At the DFT (LDA) level, InGaN2 (space group R3m) shows a volume of 13.1 A^3/atom.
In the lab, unstrained GeS2 (orthorhombic, Fdd2) shows a refractive index of 2.25 (single crystal, least principal value, yellow light). At the DFT-r2SCAN level, GeS2 (space group Fdd2) (+1.5% shear strain between [001] and [010]) shows a min. optical phonon freq. at Γ (imag. as negative) of 35.50 cm-1, an orientationally averaged electronic relative permittivity εr,∞ of 4.268 and a polarization-averaged long-wavelength refractive index of 2.066.